| Crystal | Symmetry | Case | Functional | Remark | Result |
|---|---|---|---|---|---|
| Hf2Pt3 | Cmcm, #63 | - | PET-MAD-S 1.6 (machine-learned potential) | without LO-TO splitting | highest phonon wavenumber at q = 0 (without LO–TO splitting) 163 1/cm |
| C38H40Cl6N6O2S2 | P-1, #2 | at 1 GPa | r²SCAN+D3(BJ) | - | harmonic average of the effective mass of holes over crystal directions 0.851 m_e |